First-principles data

* ordered Ge₀.₂₅Si₀.₇₅ (P4̄m2), (101) slab, terminated by 2 Si over GeSi, from the bulk band edges: DFT-r2SCAN ionization potential (IP) 4.87 eV
* Cs2TeO4 (Pnma), (010) surface, ending in O over Cs2TeO2, from the bulk band edges: DFT-r2SCAN ionization potential (IP) 6.74 eV
* SmKF₄ (Pnma), (101) slab, terminated by F over a half-occupied layer of F, K, a half-occupied layer of F and Sm, from the bulk band edges: DFT-r2SCAN (remark: 4f levels left out) ionization potential (IP) 8.22 eV
* V₂ZnCuO₇ (C2), (001) slab, terminated by Cu over O, from the bulk band edges: DFT-HSE06 ionization potential (IP) 8.06 eV
* CdC₁₂N₂H₁₀Br₂ (P1̄), (100) slab, terminated by Br over H, from the bulk band edges: r2SCAN+rVV10 ionization potential (IP) 7.08 eV
* Sr₂SiO₃Cl₂ (I4/m), (101) slab, terminated by a half-occupied layer of Cl over Sr, OCl, Sr, Cl, O, a half-occupied layer of Cl and SrSi, from the bulk band edges: DFT-r2SCAN ionization potential (IP) 7.78 eV
* TiSrSi₃O₉ (P6̄c2), (112̄0) slab, terminated by O over a half-occupied layer of Si₂O₆, Si and 2 O, from the bulk band edges: DFT-r2SCAN ionization potential (IP) 9.68 eV
* SrAs₂O₆ (P3̄1m), (101̄0) slab, terminated by 2 O over As, from the bulk band edges: DFT-r2SCAN ionization potential (IP) 8.96 eV
* BaLaMgRuO6 (I-4), (100) surface, ending in 2 O over BaLaMgRuO2, from the bulk band edges: DFT-HSE06 ionization potential (IP) 6.65 eV
* RhVAs (Pnma), (001) slab, terminated by V over As, from the bulk band edges: DFT-HSE06 ionization potential (IP) 3.89 eV
* Na₂Al₂Si₃O₁₀·2H₂O (Fdd2), (100) slab, terminated by a half-occupied layer of O over SiOH, a half-occupied layer of O and O, from the bulk band edges: DFT-r2SCAN ionization potential (IP) 7.38 eV
* ordered Mg₀.₅Hg₀.₂₅Cd₀.₂₅S (I4̄2m), (001) slab, terminated by a half-occupied layer of HgCd over 2 S, from the bulk band edges: DFT-r2SCAN ionization potential (IP) 6.48 eV